Calculations on Sn on Se's site in Zn4SeS3 [P-43m] (an ordered alloy) with DD-RSH-CAM yield a d_min(Sn–Zn), q = -1 of 2.51 angstrom, a displacement of Sn from the lattice site in charge state -1 of 0.01 angstrom, a d_min(Sn–Zn), q = -2 of 2.45 angstrom and a displacement of Sn from the lattice site in charge state -2 of 0.02 angstrom.